Simulation summary

At the HSE06 level, AgScSe2 (space group No. 166) shows a mean atomic volume of 26.7 Å³/atom.
At the Stillinger-Weber (force field) level, ZnCd2Se3 (space group No. 156) (-1% strain applied along the [0001] axis) shows a mean atomic volume of 25.7 Å³/atom.
At the GAM level, In2SbBi (space group No. 122) shows a mean atomic volume of 41.1 Å³/atom.
At the PBEsol level, Ag2ZnSiSe2S2 (space group No. 7) shows a mean atomic volume of 21.7 Å³/atom.
At the PBEsol level, RbAlSiO4 (space group No. 82) shows a mean atomic volume of 16.3 Å³/atom.
According to r2SCAN+SOC, La2PtAu (space group No. 166) has a mean atomic volume of 28.5 Å³/atom.
According to PBEsol, MgHfPd2 (space group No. 225) has a mean atomic volume of 16.7 Å³/atom.
At the r2SCAN level, IrPdO4 (space group Cmmm) (+2.25% biaxial strain in the (001) plane) shows a mean atomic volume of 11.1 Å³/atom.